DFT results

compound  space group  theory  result
orthorhombic HfZr14Nb  Amm2  r2SCAN meta-GGA  mean Bader basin volume (Hf) 24.4 Å³; mean Bader basin volume (Zr) 22.5 Å³; mean Bader basin volume (Nb) 29.6 Å³
Sr2H2IBr  P4mm  r2SCAN+rVV10  mean Bader basin volume (Sr) 19.0 Å³; mean Bader basin volume (H) 11.8 Å³; mean Bader basin volume (I) 44.5 Å³; mean Bader basin volume (Br) 35.5 Å³
monoclinic Li4HgCl6  Cm  r2SCAN+rVV10  mean Bader basin volume (Li) 3.7 Å³; mean Bader basin volume (Hg) 18.7 Å³; mean Bader basin volume (Cl) 29.8 Å³
triclinic C16H19NO  P-1  r2SCAN+rVV10  mean Bader basin volume (C) 9.7 Å³; mean Bader basin volume (H) 6.5 Å³; mean Bader basin volume (O) 18.4 Å³; mean Bader basin volume (N) 14.0 Å³
orthorhombic Ni4Pd2Pt  Cmmm  r2SCAN meta-GGA  mean Bader basin volume (Ni) 10.5 Å³; mean Bader basin volume (Pd) 15.8 Å³; mean Bader basin volume (Pt) 16.1 Å³
monoclinic B4PoO8  C2/c  r2SCAN meta-GGA  mean Bader basin volume (B) 1.1 Å³; mean Bader basin volume (Po) 15.5 Å³; mean Bader basin volume (O) 11.6 Å³
Ca12Ni6Ga  Im-3  r2SCAN meta-GGA  mean Bader basin volume (Ca) 18.2 Å³; mean Bader basin volume (Ni) 34.5 Å³; mean Bader basin volume (Ga) 61.5 Å³
monoclinic Pd2In  C2/m  r2SCAN meta-GGA  mean Bader basin volume (Pd) 17.1 Å³; mean Bader basin volume (In) 15.3 Å³
tetragonal Zr2Pt2Au  P4/mbm  r2SCAN meta-GGA  mean Bader basin volume (Zr) 13.0 Å³; mean Bader basin volume (Pt) 22.3 Å³; mean Bader basin volume (Au) 23.5 Å³
monoclinic Ca2CrO4  C2  r2SCAN+U  mean Bader basin volume (Ca) 11.6 Å³; mean Bader basin volume (Cr) 6.5 Å³; mean Bader basin volume (O) 13.0 Å³
Sr8Ni  Fm-3m  r2SCAN meta-GGA  mean Bader basin volume (Sr) 48.6 Å³; mean Bader basin volume (Ni) 61.9 Å³
monoclinic Y4BiSbSe2  P2/m  r2SCAN+rVV10  mean Bader basin volume (Y) 16.6 Å³; mean Bader basin volume (Bi) 41.5 Å³; mean Bader basin volume (Sb) 40.5 Å³; mean Bader basin volume (Se) 33.3 Å³